crystal; space group; case; functional; remark; result
unsupported 8-cation-layer (101) slab cleaved from ferroelectric o-HfO₂ (Pca21); -; ε_biaxial = -1.5%, bare slab, polar axis ∥ [001]; r2SCAN+rVV10; "not checked against measurements; it may have no barrier to the lower form; only metastable"; "mean Bader charge of the cations in cation layer 1 from the face the polarization points toward 2.56 e; mean Bader charge of the cations in cation layer 2 from the face the polarization points toward 2.63 e; mean Bader charge of the cations in cation layer 3 from the face the polarization points toward 2.64 e; mean Bader charge of the cations in cation layer 4 from the face the polarization points toward 2.66 e; mean Bader charge of the cations in cation layer 5 from the face the polarization points toward 2.66 e; mean Bader charge of the cations in cation layer 6 from the face the polarization points toward 2.66 e"
bare bixbyite Y₂O₃(111) surface; -; ligand transfer O* + Hhfac → O-H* + hfac*, which hands hfac to a top Y atom (originally bonded to 5 O), 1.94 nm² slab cell; ωB97M-V//r2SCAN+rVV10; not checked against measurements; "reaction energy with the separated reactants as the zero of energy -3.52 eV; reaction energy from the separated reactants to the product, in the surface's lowest form found -3.88 eV"
rhombohedral aluminium trifluoride; -; substitutional Se impurity at the F site (Se_{F}); r2SCAN with HSE06 band edges; "such peaks were too low in GaN; this method missed its lab check on levels"; vertical emission energy for radiative hole capture by the -1 state 5.35 eV
amorphous SiO2 with 4.1 OH per nm²; -; "reaction O-H* + O-Y(OH)2* → (O)2Y(OH)* + H2O (condensation; following O-H* + YCp3 → O-Y(C5H5)2* + CpH and then O-Y(C5H5)2* + H2O → O-Y(C5H5)(OH)* + CpH and then O-Y(C5H5)(OH)* + H2O → O-Y(OH)2* + CpH; the grafted Y is bonded to two O and one OH of the surface), 1.45 nm² cell"; r2SCAN+rVV10; "a surface group had already gained or lost an atom, unlike in the equation; one patch of a glass that a learned potential made; the starting fragment isn't quite the equation's; charges from the smooth valence density"; "transition-state Bader charge of the reacting hydrogen atom 0.68 e; transition-state Bader charge of the reacting yttrium atom 2.31 e"
wurtzite aluminium nitride; No. 186; substitutional Fe impurity at the Al site (Fe_{Al}), charge 0, spin 5/2, about C3v symmetry, nucleus: Al with 4 N at 1.88 to 1.90 Å, 3.09 Å from the atom with the most spin, mean of 3 alike; HSE06; -; "²⁷Al quadrupolar coupling constant 1.72 MHz; asymmetry parameter η 0.02; Voronoi atomic spin population ρ 0.008 electrons; spin-up minus spin-down s occupation in the atom's PAW sphere 0.001 electrons; net p-electron spin within the atom's projector augmented-wave sphere 0.003 electrons; integrated d spin density inside the atomic PAW sphere 0.002 electrons"
hexagonal gallium mononitride; -; defect pair of interstitial F and interstitial H (Fᵢ–Hᵢ), total magnetic moment 1 μB for q = +1 and 0 μB for q = 0, metastable configuration at q = 0; HSE06; "the same atoms are lower as another defect; from an extrapolated curve; such values missed their lab check"; "reorganization energy in charge state +1, from the optimized geometry of charge state 0 1.47 eV; S (q = +1, from the q = 0 geometry) 38"
IrAl; No. 221; defect pair of interstitial O and an Al-site vacancy (Oᵢ–V_{Al}); r2SCAN + defect scattering theory; "not checked against measurements; only metastable, as the same atoms are lower as a pair"; specific residual resistivity (dilute limit) 41.1 μΩ cm per at.%
Au monomer on Al(110); -; -; r2SCAN+rVV10; -; "d_TS(ad–Al), shortest, lowest-barrier hop 2.47 Å; adatom height at the transition state of the easiest hop, relative to the clean surface's outermost atom 0.94 Å; Bader partial charge at the lowest-barrier hop's transition state -1.84 e; adatom local spin magnetic moment, magnitude, by Hirshfeld analysis at the saddle of the minimum-barrier hop 0.00 μ_B"
interstitial oxygen near the interface of SiO₂ with Si₀.₅Ge₀.₅(001) pseudomorphically strained to Si; -; 0.1 Å into the Si₀.₅Ge₀.₅ from interface 1, 2 Si neighbours at charge 0, 2 Si at charge -2; HISS; "one site in one model; one charge is only metastable; its rebonding leaves an atom further out short of a bond; the same calculation in HSE06 missed its lab check"; "ε(0/-1) − E_VBM, Si₀.₅Ge₀.₅ 3.54 eV; ε(0/-2) − E_VBM, Si₀.₅Ge₀.₅ 2.16 eV"
AlSb (F-43m) with C on 3.12% of the Sb sites (5.4×10²⁰ cm⁻³); -; periodic array of neutral dopants, at the undoped r2SCAN+rVV10 lattice, no spin-orbit coupling; TASK on r2SCAN geometries; not checked against measurements; "shift of the valence band maximum on doping, referenced to the host atomic cores 0.062 eV; unfolded spectral weight of the valence band maximum 95 %; C character of the VBM 0.8 %; doping-induced conduction band edge shift (aligned at the host cores) 0.008 eV; spectral weight retained by the conduction band edge 85 %; C contribution to the conduction band minimum 3.1 %"
bixbyite diindium trioxide; No. 206; defect pair of a substitutional Al impurity at the In site and a substitutional Mg impurity at the In site (Al_{In}–Mg_{In}), charge 0, spin 1/2, on the In site with 6 O at a mean 2.18 Å and the In site with 6 O at a mean 2.19 Å, about C1 symmetry, nucleus: O with 1 Al at 1.93 Å, 2 In at 2.25 to 2.26 Å and 1 Mg at 2.28 Å, 2.54 Å from the atom with the most spin; PBEsol on HSE06 geometries; a lower, rearranged state exists; "¹⁷O isotropic hyperfine coupling constant -13.6 MHz; electron–nuclear dipolar coupling constant T for ¹⁷O (A∥ = A_iso + 2T) -29.1 MHz; ¹⁷O C_Q -4.01 MHz; Voronoi atomic spin population ρ 0.189 electrons"
regular Si-O bond near the SiO₂/Si(001) interface; -; 0.7 Å into the amorphous SiO2 from interface 1, total charge 0, reaction: among the atoms of Si-O + HF, a step that breaks F-H and forms Si-F and O-H; RPBE; "one path at one site in one model; a more direct path may be much lower; not checked against measurements"; energy of the transition state with respect to the neutral site plus free HF 1.45 eV
perovskite BaZrO₃ with 1 Zr replaced by Si in a supercell of 8 formula units; -; σ = 0, P1, pseudocubic axes sorted a ≤ b ≤ c; LDA; the same calculation in PBEsol on the r2SCAN+rVV10 structure missed its lab check; "clamped-ion permittivity ε_∞,a 4.90; electronic dielectric constant ε_∞ along b 4.90; electronic (ion-clamped) permittivity along c 4.90"
platinum dialuminide; No. 225; substitutional K impurity at the Al site (K_{Al}); r2SCAN; not checked against measurements; solution energy of K relative to bulk K and bulk Al 3.84 eV
amorphous In-Ga-Zn oxide (In:Ga:Zn = 3:2:1); -; "O atom (bonded to 1 In, 1 Ga and 1 Zn; 3.19 Å from the defect) at an O vacancy (charge +2; the missing O was bonded to 1 In, 1 Ga and 2 Zn; nearest metals In at 2.2 Å, Zn at 2.3 Å, Ga at 2.5 Å, Zn at 2.6 Å and In at 3.6 Å)"; LAK on r2SCAN geometries; "such values missed their lab check; a learned potential made the glass; includes a lasting rearrangement of the glass; the sign means little, as η is near 1"; ¹⁷O C_Q 4.55 MHz
oxygen-vacancy–hydrogen complex near the interface of Al₂O₃-capped GaN(0001); -; depth 1.1 Å in a-Al₂O₃ from interface 2 with the N face (000-1) of GaN; HSE06; one site in one model; "total spin magnetic moment (q = -1) 0.00 μ_B; nearest-neighbor distance of the H atom, to Al, charge state -1 1.610 Å; net atomic charge on the H atom from IAO population analysis, charge state -1 -0.29 e"
fluorinated anatase TiO2(101), with 5.2 terminal F and 5.2 bridging F per nm², after adsorbing 5.2 HF per nm²; -; removal of one surface atom as TiF4(g), 1.16 nm² slab cell; rev-vdW-DF2//r2SCAN+rVV10; "not checked against measurements; a rebuilt layer, which a real surface needn't reach; an upper bound"; minimum removal energy over the sites sampled, any ligands coming from the surface 3.47 eV
reaction Ni(tmeda)Cl2* → Ni(tmeda)Cl* + Cl* on Ni/Si-terminated NiSi(111) precovered with 5.2 CH3 per nm²; -; 1.54 nm² cell, tmeda: tetramethylethylenediamine; optB88-vdW//rev-vdW-DF2; "the same calculation in rev-vdW-DF2 missed its lab check on clean surfaces' barriers; DFT didn't follow the whole path"; "activation energy (E_a) relative to the adsorbed reactant state 0.99 eV; E_TS − E(gas-phase reactant) 0.17 eV"
amorphous In-Ga oxide (In:Ga = 2:1); -; "O atom (bonded to 1 In and 2 Ga; 3.56 Å from the defect) at interstitial H (charge +1; as a hydroxyl; nearest metals In at 2.5 Å, In at 2.6 Å, In at 2.7 Å, In at 2.7 Å and Ga at 3.2 Å)"; r2SCAN; "not checked against measurements; a learned potential made the glass; without the cell's charged background, about 0.2 eV higher per unit of positive charge; with the core hole its sign may differ"; "initial-state oxygen 1s core-electron binding energy minus its mean value in the film without defects 0.25 eV; initial-state contribution to the O 1s binding energy shift, referenced to the same atom with no defect present 0.17 eV"
elementary step SiHCl₃* → SiHCl₂* + Cl* on tetragonal MoSi₂(112) (Si termination) with N(CH₃)₂ pre-adsorbed at 4.0 per nm²; -; slab cell with a surface area of 1.24 nm²; RPBE//rev-vdW-DF2; "the barrier may be too low, as DFT didn't follow the whole path; the reactant is unbound in this method, so this means little"; activation energy (E_a) relative to the adsorbed reactant state 1.37 eV
ZrSi2; Cmcm; free-standing 1.83 nm thick (001) film, 10 atomic layers, 300 K, current along [100], by projection on atomic spheres; r2SCAN; -; "fraction of the ballistic conductance carried by layer 1 from the top (Zr/Si) 11.6 %; fraction of the ballistic conductance carried by layer 2 from the top (Zr/Si) 11.1 %; fraction of the ballistic conductance carried by layer 3 from the top (Zr/Si) 9.2 %; fraction of the ballistic conductance carried by layer 4 from the top (Zr/Si) 9.0 %; fraction of the ballistic conductance carried by layer 5 from the top (Zr/Si) 9.1 %"
amorphous InGaZnO4 with 6.9 OH per nm²; -; "band of the rock of CH3 bonded to C (mixed with the twist of CH2 bonded to C and Zn; the higher in wavenumber of 2 such; one mode per cell) at the reacting site after the step O-H* + ZnEt2 → O-ZnEt* + C2H6, 1.2 nm² cell"; PBEsol; "not checked against measurements; one small patch, and a learned potential made the glass; the product may have lower forms"; surface-normal component of the infrared intensity per cell 0.0 km/mol
the aqueous oxidation of the Si-H bond of Si(SiH3)F2-H (a cluster model of silicon) by H2SO5; -; 3 further explicit waters, etchant at 1 mol/L, its parts already together, multistep oxidation; PBE0-D3(BJ)/SMD//B3LYP-D4; this method missed its lab check; "overall free-energy barrier ΔG‡ (25 °C, largest climb from the reactants or any earlier minimum) 80.9 kJ mol⁻¹; common logarithm of the transition-state theory (TST) rate per bond per second with 1 molar pre-associated etchant at 25 °C -1.4"
β-Si₃N₄(0001) passivated by 6.0 NH₂ and 6.0 NH per nm²; -; "etch step (*N)2Si(OH)2 + H2O(g) + NH3(g) → (*N)Si(OH)3 + *NH + NH3(g) (H2O breaking the Si-N back bond, with NH3 as the proton's relay; once the site has reacted with 1 H2O; the site also has a dative bond to *NH2), 1.50 nm² slab cell"; r2SCAN+rVV10; "this method missed its lab check on barriers; a barrierless path may exist; a higher saddle may lie on the way; a lower path may exist; other bonds change too; the saddle covers only a later part of the step"; "ΔE‡ relative to the adsorbed state 2.56 eV; ΔE_TS (relative to the separated reactants) 1.54 eV"
bare m-ZrO₂(-111); -; "band of the symmetric Hf-O stretch of O bonded to Hf and two Zr (mixed with the skeletal bend at Zr bonded to seven O; one mode per cell) at the reacting site after the step HfCl3* → HfCl2* + Cl* (earlier: HfCl4 dissociates at its bond to Cl), 1.3 nm² per periodic cell"; r2SCAN+rVV10; "such values missed their lab check in r2SCAN+rVV10; the product may have lower forms"; harmonic vibrational frequency 658 cm⁻¹
bare wurtzite ZnO(10-10); -; O atom (bonded to Mo) of intact adsorbed MoO2Cl2, coverage 0.75 per nm²; r2SCAN ΔSCF on r2SCAN+rVV10 geometries; "its lab check passed, but had no case like this; partly dissociated, with a bond stretched by over 18%; at best metastable, as a reacted form is lower; less sure, as electrons probably drifted into a level that the hole pulls down"; "O 1s core-level binding energy (CLBE, from the surface's pre-adsorption vacuum level, aligned to one measured peak) 536.49 eV; XPS chemical shift of O 1s from the substrate component 1.02 eV; final-state component of the O 1s CLS (referenced to the substrate line) -0.14 eV"
gaseous MoO; -; name: molybdenum monoxide; binary-encounter-Bethe (BEB) theory on Hartree-Fock orbitals with an ωB97M-V threshold; not checked against measurements; "electron collisional ionisation rate coefficient in a Maxwellian plasma with kT_e = 2 eV 6.7e-16 m³/s; electron collisional ionisation rate coefficient in a Maxwellian plasma with kT_e = 3 eV 3.5e-15 m³/s; electron collisional ionisation rate coefficient in a Maxwellian plasma with kT_e = 5 eV 1.6e-14 m³/s"
gaseous WCl5(py); -; name: pentachloro(pyridine)tungsten; ωB97X-D3(BJ); -; ∠(Cl–W–N)_max 180 degrees
GaSb (F-43m) with Hg on 3.12% of the Ga sites (5.5×10²⁰ cm⁻³); -; periodic array of neutral dopants, at the undoped r2SCAN+rVV10 lattice, no spin-orbit coupling; r2SCAN; not checked against measurements; "distance of the Fermi level below the top of the valence band when as many holes are added to the undoped host's rigid bands 0.254 eV; DOS at the Fermi level in the rigid-band approximation (undoped host, same hole density) 3.4e+21 per eV per cm³"
initially clean α-MoO₃(010) surface after adsorption of 7.0 HBr molecules per nm²; -; removal of one surface atom as H2O(g), 1.29 nm² slab cell; r2SCAN+rVV10; "not checked against measurements; a rebuilt layer, which a real surface needn't reach; an upper bound; the slab may be too thin"; minimum removal energy over the sites sampled, any ligands coming from the surface 0.92 eV
amorphous In-Ga-Zn oxide (In:Ga:Zn = 1:4:1); -; "O atom (bonded to 1 In and 2 Ga; 3.94 Å from the defect) at interstitial H (charge +1; as a hydroxyl; nearest metals Zn at 2.4 Å, Ga at 2.5 Å, Ga at 2.5 Å, In at 2.7 Å and In at 2.8 Å)"; r2SCAN; "such values missed their lab check; a learned potential made the glass"; "¹⁷O C_Q 6.25 MHz; electric field gradient asymmetry parameter 0.08"
a-In–Ga–Zn–O with cation ratio In:Ga:Zn = 2:1:3; -; O atom (bonded to 2 In and 1 Zn at 1.94 to 2.15 Å), pristine, quenched model 3; HSE06 on r2SCAN geometries; "such values missed their lab check; a learned potential made the glass; the sign means little, as η is near 1"; ¹⁷O C_Q 2.72 MHz